First-principles data

formula; space group; case; method; remark; result
the gas-phase ligand exchange TaH2I3 + SiH4 → TaH3I2 + SiH3I; -; -; transition-state theory with Eckart tunneling on PBE0-D3(BJ)//ωB97X-D3(BJ); not checked against measurements; "log10 of the rate constant in cm³ molecule⁻¹ s⁻¹ (100 °C, high-pressure limit) -23.5; log10 of the rate constant in cm³ molecule⁻¹ s⁻¹ (200 °C, high-pressure limit) -21.4; log10 of the rate constant in cm³ molecule⁻¹ s⁻¹ (300 °C, high-pressure limit) -20.0; log10 of the rate constant in cm³ molecule⁻¹ s⁻¹ (400 °C, high-pressure limit) -19.0"
HCO(ads) on Rh(211) (1.7 CH3C5H4/nm² preadsorbed); -; 1.78 nm² cell; r2SCAN+rVV10//rev-vdW-DF2; "the same calculation in rev-vdW-DF2 missed its lab check on clean surfaces; the layer rearranges into a lower form than its reference; the slab's lower magnetic state isn't used; the clean surface's cell may differ in width"; change in adsorption energy from the clean surface (positive if weaker) 0.12 eV
α-cristobalite SiO2(101) surface with 4.9 single silanol groups/nm²; -; "reaction O-SiH(NMe2)2* + MeOH → O-SiH(NMe2)(OMe)* + HNMe2 (co-reactant's ligand exchange; following O-H* + SiH(NMe2)3 → O-SiH(NMe2)2* + HNMe2; the grafted Si is bonded to one O of the surface), 1.63 nm² cell"; RPBE//r2SCAN+rVV10; r2SCAN+rVV10 missed its lab check on barriers; "activation barrier (from the adsorbed state) 1.00 eV; transition-state energy (relative to the separated reactants) 0.74 eV; reverse barrier (from the adsorbed products) 1.22 eV"
monoclinic zirconium dioxide; P21/c; Cl_O–La_Zr complex, charge -1, spin 1/2, on the O site with 3 Zr at a mean 2.09 Å, about C1 symmetry, nucleus: La with 6 O at 2.24 to 2.47 Å and 1 Cl at 2.78 Å, part of the defect, 3.66 Å from the atom with the most spin; HSE06; "hardly checked against measurements for such a metal; the isotropic part lacks core polarization"; "principal ¹³⁹La hyperfine value (smallest in size) -1.29 MHz; principal ¹³⁹La hyperfine value (middle in size) -3.08 MHz; principal ¹³⁹La hyperfine value (largest in size) -3.39 MHz"